Q: What does transition-state theory on RPBE with r2SCAN+rVV10's prefactor give for a Cu adatom on a pseudomorphic monolayer of Pd on Cu(100) (remark: not checked against measurements; the adatom is partly embedded, or the surface buckles under it; probably depends on the cell's size; the added element's arrangement is assumed; the prefactor is assumed, and may be tenfold off)?
A: The adatom-surface atom exchange rate per path at 25 °C is 2.1e-05 s⁻¹, the adatom-surface atom exchange rate per path at 100 °C is 0.061 s⁻¹, the adatom-surface atom exchange rate per path at 250 °C is 550 s⁻¹ and the adatom-surface atom exchange rate per path at 400 °C is 85000 s⁻¹.